Calculated properties

Sc4P3Te [R-3m]; derived from r2SCAN and from the RPA on the volume (on r2SCAN's orbitals); shrinkage by the RPA: 1.1 %
Ag₃P₁₁ [#8]; derived from r2SCAN and from the RPA on the volume (on r2SCAN's orbitals); shrinkage by the RPA: 0.9 %
LiBaSb [#194]; derived from r2SCAN and from the RPA on the volume (on r2SCAN's orbitals); shrinkage by the RPA: 3.1 %